Computed values

| Compound | Space group | System | Method | Remark | Result |
|---|---|---|---|---|---|
| CuAu-type In₀.₅Ga₀.₅As | - | H–vacancy complex (Hᵢ–V(In)), an ordered alloy, in its lowest form at each charge | DFT (r2SCAN) | not checked against measurements | relaxation volume in charge state -1 with the Fermi level at the valence band maximum -18.8 Å^3; relaxation volume ΔV_rel of the -1 charge state, Fermi energy at the conduction band edge -34.2 Å^3; sensitivity of the defect formation energy to biaxial tensile strain in the (001) plane, charge state -1, electron chemical potential at the VBM 180 meV/%; formation energy change per unit tensile strain under uniaxial stress along [100] (tetragonal axes), lowest value over orientations, q = -1, E_F at the valence band maximum 59 meV/%; maximum strain derivative of the defect formation energy over orientations, uniaxial tension along [100] of the tetragonal cell, charge state -1, Fermi level at the VBM 118 meV/% |
| bare Mo(110) versus dried amorphous SiO2, with strained, exposed Si and 1.4 free OH per nm² | - | initial uptake of MoCl5 after the inhibitor (dimethylamino)trimethylsilane (100 Pa; a full layer wherever it stays), precursor at 10 Pa | transition-state theory on rev-vdW-DF2//r2SCAN+rVV10 (no better than guessing on published processes) | this method missed its lab check on sticking probabilities; first steps on ideal surfaces, not a film's selectivity; one patch of a glass that a learned potential made; the slab has a lower form; this approach missed its lab check on selectivity; uptake on Mo(110) may be too high | log10 of the uptake rate on Mo(110) over that on dried SiO2 (250 °C) 8.7 |
| 4H-SiC | P63mc | Al on Si's site next to interstitial H, 4H polytype, charge -1, spin 1/2, on the quasi-cubic site of Si, about Cs symmetry, nucleus: Al with 4 C at 1.97 to 1.99 Å, part of the defect, 2.38 Å from the atom with the most spin | PBEsol on HSE06 geometries | this charge is never the stable one; the isotropic part lacks core polarization | ²⁷Al isotropic hyperfine coupling constant 27.7 MHz; ²⁷Al dipolar hyperfine coupling b (A_∥ = a_iso + 2b) 2.12 MHz |
| a-SiO₂ (4.1 OH/nm²) | - | band of the bend of OH bonded to Si (mixed with the Si-O stretch of OH bonded to Si; motion of the slab's own bonds; the higher in wavenumber of 2 such; one mode per cell) at the reacting site after the step O-H* + O-SiMe2(NMe2)* → (O)2SiMe2* + HNMe2 (earlier: SiMe2(NMe2)2 binds at O-H and loses NMe2 as HNMe2), 1.5 nm² cell | DFT (PBEsol) | not checked against measurements; one small patch, and a learned potential made the glass; the product may have lower forms; rough, from few k-points | in-plane infrared intensity I_x + I_y per cell 79 km/mol |
| CH₃C(CH₂)OH(ads) → CH₂C(CH₂)OH(ads) + H(ads) on the Ni(111) surface | - | - | rev-vdW-DF2 | this method missed its lab check | E_TS − E_IS, with the adsorbed reactant as initial state 0.67 eV; TS energy vs. gas-phase reactant -0.45 eV |
| amorphous HfO₂ surface with an OH density of 6.7 nm⁻² | - | reaction O-H* + HfI4 → O-HfI3* + HI at a full inhibitor layer of acetylacetone (enol) (bound by Hacac + OH* → C5H7O2* + H2O; 3.3 per nm²), less one molecule per cell,, 1.19 nm² cell | HSE06-D3(BJ)//r2SCAN+rVV10 | not checked against measurements; an unconfirmed saddle; one patch of a glass that a learned potential made | TS energy relative to separated reactants -0.76 eV; ΔE‡ (from the adsorbed state) 1.34 eV; ΔE‡ shift of the TS level by the inhibitor (inhibited − uninhibited, best site on each) 1.84 eV |
| M-phase (P21/c) Hf₀.₅Zr₀.₅O₂ (011) film with 5 layers of metal ions and vacuum on both sides | - | Hf and Zr in alternate planes, bare | r2SCAN+rVV10 | not checked against measurements | magnitude of the in-plane relative cation–anion displacement in the middle of the slab 0.019 Å; magnitude of the out-of-plane cation–anion polar displacement at the film center 0.009 Å |
| wurtzite GaN doped with Sc (25% of all cation sites), with the dopants filling adjacent c-planes in sequence | - | stress-free, Ga36Sc12N48 cell | DFT-LDA | - | unit-cell parameter a 3.222 Å; lattice parameter c 5.224 Å |
| the gas-phase ion-pair formation e⁻ + SiHMe(OEt) → SiH(OEt)⁺ + CH3⁻ + e⁻ | - | - | B2GP-PLYP-D3(BJ)//ωB97X-D3(BJ) | not checked against measurements | 0 K thermochemical threshold energy 10.44 eV |
| magnesium at the [11̄0] tilt Σ3 (112) symmetric coincidence-site-lattice grain boundary in BCC Mo | - | most stable site, one solute atom per 0.73 nm² | DFT (r2SCAN) | - | shortest Mg–Mo interatomic distance involving the solute 2.72 Å; Mg solute charge from Bader analysis 1.55 e; magnesium solute atomic volume from Voronoi analysis 16.4 Å^3 |
| rhombohedral BaTiO₃ | - | substitutional C on the O site, in the growth that favours it most, with chemical potentials relative to the elements of 0 eV for C and -4.56 eV for O | r2SCAN with HSE06 band edges | not checked against measurements | formation energy at the VBM for charge state +4 -7.05 eV; formation energy at the VBM for charge state +3 -4.05 eV; formation energy at the VBM for charge state +2 -1.86 eV; formation energy at the VBM for charge state +1 0.65 eV; formation energy at the VBM for charge state 0 3.03 eV; formation energy at the VBM for charge state -1 5.76 eV |
| Cu | Fm-3m | (111) top surface, current in that plane and perpendicular to [10-1], single crystal with fully diffuse surfaces | r2SCAN + a Boltzmann size-effect model | - | ρ_film (5 nm, 295 K) 6.13 micro-ohm cm; ρ_film (10 nm, 295 K) 4.06 micro-ohm cm; ρ_film (20 nm, 295 K) 2.93 micro-ohm cm |
| rutile TiO₂–GeO₂ with (001) superlattice ordering | - | 1 and 1 cation planes in turn, stress-free, space group Cmmm, the ideal rutile cell's axes a ≤ b | DFT-LDA | the same calculation in PBEsol on the r2SCAN+rVV10 structure missed its lab check | ion-clamped dielectric constant in the a direction 5.48; ε_∞ along b 5.48; c-axis electronic dielectric constant 6.74 |
| Zn single atom on pristine 1H-phase MoTe₂ monolayer, free-standing | - | - | HSE06+rVV10 on r2SCAN+rVV10 geometries | not checked against measurements | penetration barrier through the sheet from the landing site 1.85 eV |
| gas-phase ion-pair process e⁻ + SnF₂(OH)₂ → SnF₂(OH)⁺ + OH⁻ + e⁻ | - | - | PBE0-D3(BJ)//ωB97X-D3(BJ) | not checked against measurements | 0 K thermochemical threshold energy 11.35 eV |
| Cu(111)/Si-terminated 3C-SiC(111) coincidence interface containing Ru | - | one solute atom per 0.72 nm², matched at 13:9 surface cells, rotated by 13.9°, SiC strained by -1.4% and -1.4% | RPBE | not checked against measurements; an idealized interface, with no sites tried inside the SiC | E_seg,min (from a bulk Cu substitutional site, negative if bound) -0.91 eV |
| disordered RuO2 layer on Ru(0001), with 3.8 OH per nm² (a model of ruthenium's native oxide) versus amorphous HfO2 with 6.7 OH per nm² | - | initial uptake of tetrakis(dimethylamido)hafnium after the inhibitor (dimethylamino)trimethylsilane (100 Pa; a layer with a one-molecule gap in each cell wherever it stays), precursor at 10 Pa | transition-state theory on r2SCAN+rVV10 (no better than guessing on published processes) | this method missed its lab check on sticking probabilities; first steps on ideal surfaces, not a film's selectivity; one patch of a glass that a learned potential made; this approach missed its lab check on selectivity; uptake on HfO2 is rough; uptake on oxidised Ru is rough | orders of magnitude in uptake-rate ratio, oxidized Ru over HfO₂, at 150 °C -5.4; orders of magnitude in uptake-rate ratio, oxidized Ru over HfO₂, at 250 °C -5.7 |
| hydrogen-terminated Si(110) surface | - | reaction SiHCl3(g) + H* → SiHCl2* + HCl(g) (exchange with a surface group; the two bonds swap partners) at a surface Si atom, 1.25 nm² cell | transition-state theory on ωB97M-V//r2SCAN+rVV10 with a CCSD(T) cluster correction | not checked against measurements | log10(k/s⁻¹) from the adsorbed state at 800 °C -0.3 |
| substitutional W on the Ta site in amorphous Cu₅₀Ta₅₀ | - | mean over sites | DFT (r2SCAN) | not checked against measurements; a learned potential made the glass; some hops don't start from their lowest state; only 2 sites gave a value; sites were chosen for an easy hop of the host's atom | binding energy to a neighboring Ta vacancy (positive = attractive) -0.38 eV; ΔE‡ for the hop into a neighboring Ta vacancy 0.77 eV |
| substitutional F at the O site in a-InGaZnO with In:Ga:Zn = 1:2:1 | - | at an O site originally bonded to Ga at 1.82 Å, Ga at 1.85 Å, Ga at 2.09 Å, Fermi level at the conduction band minimum, against ½F2 and ½O2 | hybrid DFT (HSE06) | a learned potential made the glass; not checked against measurements; one site in one model; the ion has left its site, so it's more like an interstitial near a neutral vacancy | ΔE_f (charge -1) -0.11 eV |
| gas-phase dissociative electron attachment e⁻ + Pt(CO)2(CNMe) → Pt(CO)2⁻ + CNMe | - | CNMe: methyl isocyanide | r2SCAN-D4//ωB97X-D3(BJ) | not checked against measurements | 0 K thermochemical threshold energy 0.22 eV |
| lone Rh atom on free-standing graphene with a single C vacancy, strained by +6% biaxially | - | - | HSE06+rVV10 on r2SCAN+rVV10 geometries | not checked against measurements; leaving the opening costs more | penetration barrier through the sheet from the landing site 1.52 eV |
| gaseous Al(C5Me5) | - | name: (pentamethylcyclopentadienyl)aluminium | binary-encounter-Bethe (BEB) theory on Hartree-Fock orbitals with an ωB97M-V threshold | not checked against measurements | electron-impact ionization rate constant (Maxwellian EEDF, T_e = 2 eV) 1.9e-15 m³/s; electron-impact ionization rate constant (Maxwellian EEDF, T_e = 3 eV) 1e-14 m³/s; electron-impact ionization rate constant (Maxwellian EEDF, T_e = 5 eV) 4.9e-14 m³/s; electron-impact ionization rate constant (Maxwellian EEDF, T_e = 10 eV) 2.1e-13 m³/s |
| a-InGaZnO₄ (cooling rate 270 K/ps) | - | O atom (neighbours Ga at 1.84 Å (which has 4 O), Ga at 2.10 Å (4 O), In at 2.10 Å (5 O); 2.43 Å from the defect) at an O vacancy (charge +1; the missing O was bonded to 2 In and 1 Ga; nearest metals Ga at 2.0 Å, In at 2.3 Å, In at 2.6 Å, Zn at 2.8 Å and In at 3.1 Å) | LAK on r2SCAN geometries | a learned potential made the glass; this form is never the stable one in HSE06 | l = 0 component of the spin population in the atom's PAW augmentation sphere 0.008 electrons; on-site p spin magnetisation within the PAW radius 0.039 electrons |